ordered Ge0.875Si0.125 (Pmm2), biaxially strained by +3% in the (100) plane | DFT (LDA) | lowest optical phonon frequency at Γ (imaginary shown as negative) 78.12 cm-1
CaCd2 (I4/mmm) | DFT (PBEsol) | lowest optical phonon frequency at Γ (imaginary shown as negative) 100.8 cm-1
KAg2Cl3 (Immm) | SevenNet-l3i5 (machine-learned potential) | lowest optical phonon frequency at Γ (imaginary shown as negative) -71.37 cm-1
hexagonal diamond Si (P63/mmc), +2.4% biaxial strain in the (0001) plane | DFT (PBEsol) | lowest optical phonon frequency at Γ (imaginary shown as negative) 94.17 cm-1
WMoSe3Te (P3m1), +0.8% biaxial strain in the (0001) plane | rev-vdW-DF2 | lowest optical phonon frequency at Γ (imaginary shown as negative) 24.80 cm-1
ordered Ge0.5Si0.5O2 (Cmmm), under biaxial strain of +2.4% in the (001) plane, other dimensions fixed | DFT (PBEsol) | lowest optical phonon frequency at Γ (imaginary shown as negative) 193.5 cm-1 | relative permittivity εr (electronic contribution, averaged over directions) 4.009
CoAg (P2/m) | MACE-MPA-0 (machine-learned potential) | lowest optical phonon frequency at Γ (imaginary shown as negative) -59.52 cm-1
InCu7O4 (C2/m), biaxially strained by -2% in the (001) plane | DFT (r2SCAN) | lowest optical phonon frequency at Γ (imaginary shown as negative) 32.49 cm-1
TiSnS4 (P-3m1) | PBE+D3(BJ) | lowest optical phonon frequency at Γ (imaginary shown as negative) 32.39 cm-1
Pt5PdGe2Si (Pm) | MACE-MPA-0 (machine-learned potential) | lowest optical phonon frequency at Γ (imaginary shown as negative) -30.69 cm-1
GaAl2PAs2 (I-4m2), under biaxial strain of +3% in the (001) plane, other dimensions fixed | DFT (r2SCAN) | lowest optical phonon frequency at Γ (imaginary shown as negative) 96.89 cm-1
Pb2AlTaO6 (P4/mmm) | DFT (PBEsol) | lowest optical phonon frequency at Γ (imaginary shown as negative) 20.94 cm-1 | relative permittivity εr (electronic contribution, averaged over directions) 6.737 | mean long-wavelength refractive index 2.595
AuCu3-type LaSn3 | DFT (r2SCAN) | lowest optical phonon frequency at Γ (imaginary shown as negative) 40.15 cm-1
rutile (TiO2), +1% axial strain in the [001] direction | Buckingham (force field) | lowest optical phonon frequency at Γ (imaginary shown as negative) 144.0 cm-1
ScLiC2 (P4/nmm) | PET-OMat-S (machine-learned potential) | lowest optical phonon frequency at Γ (imaginary shown as negative) 176.9 cm-1
Fe2PtCo9 (P4/mmm) | MACE-MPA-0 (machine-learned potential) | lowest optical phonon frequency at Γ (imaginary shown as negative) 87.31 cm-1
InAu2N (P4/mmm) | RPBE | lowest optical phonon frequency at Γ (imaginary shown as negative) -244.2 cm-1
AuZn4Al5 (Cm) | PET-OMat-S (machine-learned potential) | lowest optical phonon frequency at Γ (imaginary shown as negative) 50.48 cm-1
La2NiAlO6 (C2/m) | MACE-MPA-0 (machine-learned potential) | lowest optical phonon frequency at Γ (imaginary shown as negative) 74.49 cm-1
RbBiF4 (R-3m), on the lattice of KBiF4 | DFT (r2SCAN) | lowest optical phonon frequency at Γ (imaginary shown as negative) 47.06 cm-1
ordered Hf0.5Ti0.5N (P4/nmm), constrained to the HfScN2 lattice | DFT (PBE) | lowest optical phonon frequency at Γ (imaginary shown as negative) 104.2 cm-1
Y2Sc2InN5 (R3m) | PET-OMAD-S (machine-learned potential) | lowest optical phonon frequency at Γ (imaginary shown as negative) 87.07 cm-1
Os (P63/mmc), +2.25% biaxial strain in the (0001) plane, other dimensions held | DFT (r2SCAN) | lowest optical phonon frequency at Γ (imaginary shown as negative) 161.7 cm-1
Al4P2AsSb (Pmm2), at 8 GPa | DFT (PBEsol) | lowest optical phonon frequency at Γ (imaginary shown as negative) 50.54 cm-1
ordered Ba0.5Sr0.5O (R-3m), biaxially strained by -3% in the (0001) plane | PBEsol+D3(BJ) | lowest optical phonon frequency at Γ (imaginary shown as negative) 79.54 cm-1 | relative permittivity εr (electronic contribution, averaged over directions) 4.207
B1 InAs, biaxially strained by +1.6% in the (111) plane | DFT (r2SCAN) | lowest optical phonon frequency at Γ (imaginary shown as negative) 103.8 cm-1
Zn2SSe (Pmn21), +0.8% biaxial strain in the (010) plane | DFT (PBEsol) | lowest optical phonon frequency at Γ (imaginary shown as negative) 56.32 cm-1 | relative permittivity εr (electronic contribution, averaged over directions) 6.657 | mean long-wavelength refractive index 2.580
CdHgPCl (Pmm2), biaxially strained by +1.2% in the (010) plane | MACE-MPA-0 (machine-learned potential) | lowest optical phonon frequency at Γ (imaginary shown as negative) 45.81 cm-1
InAlSb2 (P-4m2), +1.5% shear strain between [001] and [110] | DFT (LDA) | lowest optical phonon frequency at Γ (imaginary shown as negative) 47.49 cm-1
ordered HgS0.5Se0.5 (P3m1), biaxially strained by -2.4% in the (0001) plane | MACE-MPA-0 (machine-learned potential) | lowest optical phonon frequency at Γ (imaginary shown as negative) 22.53 cm-1
CaRuO2Se (P4/mmm) | SevenNet-l3i5 (machine-learned potential) | lowest optical phonon frequency at Γ (imaginary shown as negative) -155.0 cm-1
2H-WSe2 | PET-OMat-S+D3(BJ) (machine-learned potential) | lowest optical phonon frequency at Γ (imaginary shown as negative) 22.13 cm-1